Simulation summary

Q: What does r2SCAN+rVV10//rev-vdW-DF2 give for the bond-breaking step SiH$_{4}$* → SiH$_{3}$* + H* on oxygen-precovered molybdenum (110), 8.0 O nm⁻² (slab cell with a surface area of 1.12 nm²) (remark: the same calculation in rev-vdW-DF2 missed its lab check on clean surfaces' barriers; the layer rearranges into a higher form than its reference, and a lower one may exist; an adsorbed state may be short-lived; the top lies below the separated reactants or products)?
A: The reverse E$_{a}$ relative to isolated adsorbed products is -0.27 eV.